Computed values

[PBEsol on HSE06 geometries] rutile germanium oxide (P4_2/mnm, #136), N-H pair (N_O–H_i), charge +1, spin 1/2, about Cs symmetry, nucleus: Ge with 5 O at 1.87 to 1.89 Å and 1 N at 1.95 Å, 1.95 Å from the atom with the most spin: e²qQ/h of ⁷³Ge = -14.7 MHz, Voronoi spin population of the atom = -0.006 electrons